{"formula": "MgBeS2", "sg": "P3m1", "xc": "r2SCANh", "magnetic moment [Bohr magnetons per atom]": 0.00}
{"formula": "Ti2RuO5", "sg": "Pmn21", "xc": "r2SCAN+U", "magnetic moment [Bohr magnetons per atom]": 0.01}
{"formula": "LaCo4Ge6", "sg": "I-42m", "xc": "r2SCAN meta-GGA", "magnetic moment [Bohr magnetons per atom]": 0.00}
{"formula": "TiW2O6", "sg": "P42/mnm", "xc": "r2SCAN+U+rVV10", "magnetic moment [Bohr magnetons per atom]": 0.00}
{"formula": "TiIrAs", "sg": "Pnma", "xc": "r2SCAN+rVV10", "magnetic moment [Bohr magnetons per atom]": 0.00}
{"formula": "SrO2", "sg": "Immm", "xc": "r2SCAN meta-GGA", "magnetic moment [Bohr magnetons per atom]": 0.00}
{"formula": "CrIr2O7", "sg": "Cmmm", "xc": "r2SCAN+rVV10", "remark": "the magnetic order is undecided", "magnetic moment [Bohr magnetons per atom]": 0.10}
{"formula": "Co2Sc2Se5", "sg": "I4/mmm", "xc": "r2SCAN+rVV10", "magnetic moment [Bohr magnetons per atom]": 0.00}